Calculated properties

| Crystal | Symmetry | System | Functional | Binding energy between chains from HSE06 with Tkatchenko–Scheffler dispersion [meV/Å] |
|---|---|---|---|---|
| ZrCl₄ | P2/c, #13 | scheme: MBD-FI, parts: chains | HSE06+TS | 141 |
| TeBr | C2/m, #12 | scheme: MBD, parts: chains | HSE06+TS | 137 |
| Sb₂TeSe₂ | C2/m, #12 | scheme: MBD-FI, parts: chains | HSE06+TS (on r2SCAN+rVV10's structures) | 379 |